H-terminated Si(110) except at the reaction site, reaction PH3(g) → PH2* + H* (dissociative adsorption) at two bonded surface atoms (bare Si and bare Si), 1.25 nm² cell
functional: r2SCAN+rVV10
length of the new P-Si bond in the product: 2.28 Å
length of the new H-Si bond in the product: 1.50 Å

amorphous SiO2 with 4.1 OH per nm², reaction O-H* + O-MoCl4* → (O)2MoCl3* + HCl (later ligand exchange; following O-H* + MoCl5 → O-MoCl4* + HCl; the grafted Mo is bonded to one O and one OH of the surface), 1.45 nm² cell
functional: r2SCAN+rVV10
remark: not checked against measurements; one patch of a glass that a learned potential made
reaction energy (to the separated products): 0.97 eV
reaction energy (to the adsorbed products, before desorption): 0.55 eV
desorption energy of the gaseous product: 0.42 eV

monoclinic HfO2 (P21/c), Ti on Hf's site, net spin 1 μB at charge +1 and 0 μB at charge 0
functional: HISS
remark: from an extrapolated curve; such values missed their lab check
relaxation energy (charge +1, from the geometry of charge 0): 1.42 eV
Huang Rhys factor (charge +1, from the geometry of charge 0): 38

H interstitial solute at the 70° (10 -6 -4 1)/(8 -6 -2 -9) asymmetric GB in hcp-Ru, site ranked 102 of 112 from the most stable by a learned potential, 0.99 solute atoms per nm²
functional: LAK + Landauer transport
remark: the same calculation in r2SCAN missed its lab check on pure metals' clean boundaries
specific resistance added to the clean boundary's: 0.061 fΩ m²
specific resistance: 0.826 fΩ m²
mean electron reflection probability (incident from the (10 -6 -4 1) grain): 53.8 %
mean electron reflection probability (incident from the (8 -6 -2 -9) grain): 59.4 %
Landauer conductance per area: 0.6855 ×10¹⁵ S/m²

HfZrO4 (HZO) (Cmmm), yttrium on the hafnium site
functional: r2SCAN with HSE06 band edges + a polaron self-interaction correction
remark: this method missed its lab check on levels
zero phonon line (electron capture at charge 0): 4.71 eV
relaxation energy (electron capture at charge 0): 1.26 eV
mean phonon energy (electron capture at charge 0): 51 meV
lower bound on the Huang Rhys factor (electron capture at charge 0): 25.0
classical barrier to nonradiative capture (electron capture at charge 0): 2.34 eV
emission width at 300 K (electron capture at charge 0): 0.69 eV

AlH2Cl* dissociation to AlH2* + Cl* on the Al3Sc(111) surface exposing both Al and Sc
functional: harmonic transition-state theory on optB88-vdW//rev-vdW-DF2
remark: the same calculation in rev-vdW-DF2 missed its lab check on barriers; the saddle has no imaginary mode on a rigid slab
log10 of the forward rate constant in s⁻¹ (200 °C): 12.1
log10 of the forward rate constant in s⁻¹ (300 °C): 12.2
log10 of the forward rate constant in s⁻¹ (400 °C): 12.2
log10 of the backward rate constant in s⁻¹ (300 °C, per site at unit coverages): 9.1
log10 of the reaction probability per collision from the gas (300 °C): 0.0

corundum (alumina), arsenic on the aluminum site, neutral, 1e20 defects/cm³
functional: PBEsol (partly with r2SCAN force constants) + T-matrix and Boltzmann transport
remark: the same calculation in r2SCAN missed its lab check
lattice thermal conductivity at 300 K (perpendicular to c): 28.0 W/(m K)
lattice thermal conductivity at 300 K (along c): 27.8 W/(m K)

splitting of adsorbed CH2C(CH)CH2 into adsorbed CH2C(C)CH2 and one hydrogen adatom on the nitrogen-terminated (10-11) plane of epsilon-phase TaN
functional: harmonic transition-state theory on RPBE//rev-vdW-DF2
log10 of the forward rate constant in s⁻¹ (200 °C): 6.0
log10 of the forward rate constant in s⁻¹ (300 °C): 7.2
log10 of the forward rate constant in s⁻¹ (400 °C): 8.2
log10 of the backward rate constant in s⁻¹ (300 °C, per site at unit coverages): 3.9

a regular O atom near the interface of amorphous HfO2 on amorphous InGaZn4O7, 0.1 Å into the amorphous InGaZn4O7 from interface 2, total charge +1, reaction: O-H → H on another O, sought towards the channel's middle
functional: r²SCAN
remark: one path at one site in one model; not checked against measurements
forward barrier: 0.51 eV
reverse barrier: 0.53 eV
reaction energy (final less initial state): -0.02 eV

clean (111) facet of Cu, bis(cyclopentadienyl)cobalt adsorbed on a full inhibitor layer of aniline (bound by aniline → C6H6N* + ½ H2; 5.4 per nm²), 1.48 nm² cell
functional: transition-state theory on r2SCAN+rVV10
remark: not checked against measurements; with estimated vibrations
Arrhenius activation energy of molecular desorption (250 °C): 0.47 eV
log10 of the prefactor of molecular desorption in s⁻¹ (250 °C): 16.5
log10 of the rate constant of molecular desorption in s⁻¹ (150 °C): 10.9
log10 of the rate constant of molecular desorption in s⁻¹ (250 °C): 12.0
log10 of the rate constant of molecular desorption in s⁻¹ (350 °C): 12.7

amorphous In-Ga-Zn oxide (In:Ga:Zn = 1:2:1), O atom (neighbours Ga at 1.83 Å (which has 3 O), In at 2.16 Å (5 O), In at 2.21 Å (6 O); 2.78 Å from the defect) at an O vacancy (charge +1; the missing O was bonded to 1 In, 1 Ga and 1 Zn; nearest metals Ga at 1.9 Å, In at 2.1 Å, Zn at 2.1 Å, Zn at 3.4 Å and Ga at 3.5 Å)
functional: LAK on r2SCAN geometries
remark: a learned potential made the glass; this form is never the stable one in HSE06
net s spin on the atom (in its PAW sphere): 0.008 electrons
net p spin on the atom (in its PAW sphere): 0.094 electrons

polar o-phase of Hf0.5Zr0.5O2 (Pca2_1) with Ge substituting 3.12% of the cations and 1.56% of the O sites left vacant without charge compensation, stress-free, one quasi-random Zr16Hf15GeO63 cell, uniform polarization reversal with oxygen crossing the cation planes, through Pbcm
functional: PBEsol
remark: the same calculation in r2SCAN+rVV10 missed its lab check; real films switch at far lower fields
intrinsic coercive field from the path's steepest slope (forward): 15.7 MV/cm
intrinsic coercive field from the path's steepest slope (backward): 16.2 MV/cm

glassy InGaZnO4, H atom (neighbours Zn at 1.72 Å (which has 4 O), In at 1.79 Å (5 O); nearest O at 2.35 and 2.48 Å) at interstitial H (charge -1; as H on metal; nearest metals Zn at 1.7 Å, In at 1.8 Å, Zn at 2.8 Å, In at 2.8 Å and Ga at 2.9 Å)
functional: HSE06 on r2SCAN geometries
remark: such values missed their lab check, which had only other elements; a learned potential made the glass; usually not the lowest form at this charge
quadrupole coupling C_Q of ²H: 0.083 MHz
field-gradient asymmetry η: 0.03

the reaction CH2CHC* → CHCHC* + H* on Ir(211)
functional: rev-vdW-DF2
remark: not checked against measurements
reaction energy (each species adsorbed separately): -0.61 eV

near-interface oxygen vacancy in a-HfO2/a-InGa3Zn2O8, 2.6 Å into the amorphous InGa3Zn2O8 from interface 2, at a site bonded to 1 Ga + 1 In + 1 Zn, Fermi level at the VBM of amorphous InGa3Zn2O8, against O2 molecules
functional: HSE06
remark: one site in one model; not converged with the cell's size; a lower structure may be missing; not checked against measurements
formation energy (charge +2): -1.97 eV

zinc-blende silicon carbide, gallium on the carbon site
functional: r2SCAN with HSE06 band edges
remark: a charge may not be stable; an unsure finite-size correction; this method missed its lab check
transition level above valence band (+3/+2): 0.13 eV
transition level below conduction band (+3/+2): 2.10 eV